DFT results

Task: estimate the rev-vdW-DF2 result for CdI2-type RhTe2.
Answer: density of states within about 0.2 eV of the Fermi energy 0.553 states/eV per atom, average Fermi velocity 6.273 10⁵ m/s, ħω_p (directional average) 5.328 eV, ħω_p,ab 5.785 eV, c-axis Drude plasma frequency 4.270 eV and orientationally averaged ρλ figure of merit 12.50 10⁻¹⁶ Ω m²

Task: estimate the SevenNet-0 (machine-learned potential) result for In3Na5O4 [I4/mmm].
Answer: mean atomic volume 17.8 A^3/atom